DFT results

compound & case & theory & remark & principal ¹¹⁹Sn hyperfine value (smallest in size) [MHz] & principal ¹¹⁹Sn hyperfine value (middle in size) [MHz] & principal ¹¹⁹Sn hyperfine value (largest in size) [MHz] \\
\hline
rutile stannic oxide & vanadium-for-Sn substitution, charge 0, spin 1/2, about D2h symmetry, nucleus: Sn with 6 O at 2.05 to 2.08 Å, 3.17 Å from the atom with the most spin, mean of 2 alike & HSE06 hybrid DFT & the isotropic part lacks core polarization & -429 & -431 & -453 \\